DFT results

According to DFT-r2SCAN, LaOs4Sb12 [Im-3] (at 4 GPa) has a mean atomic volume of 23.4 Å³ per atom.
At the WC level, PtNi [R-3m] shows a mean atomic volume of 13.1 Å³ per atom.